| Crystal | Symmetry | Theory | Remark | Result |
|---|---|---|---|---|
| SrSnN2 | I-42d | r2SCAN | signs depend on the cell's orientation | r63^ion -2.22 pm/V; r41^ion -0.71 pm/V |
| Ca4BiAsO | I4mm | r2SCAN | - | Kurtz–Perry effective second-harmonic generation coefficient dKP 4.18 pm/V; largest nonlinear optical coefficient d with fundamental and second harmonic polarised in the same direction 7.33 pm/V; Miller's rule coefficient Δ 0.014 pm/V |
| AgCuIn2S4 | I-42m | HSE06 + spin-orbit coupling | - | undoped Seebeck coefficient at 600 K in the density-of-states scattering model -905 μV/K; undoped Seebeck coefficient at 900 K in the density-of-states scattering model -594 μV/K |
| La3Si6N11 | P4bm | r2SCAN | - | largest thickness-shear coupling k² 2.8 %; maximum effective transverse piezoelectric stress constant of a clamped thin film 0.17 C/m²; largest energy harvesting figure of merit e31,f²/ε 0.2 GPa |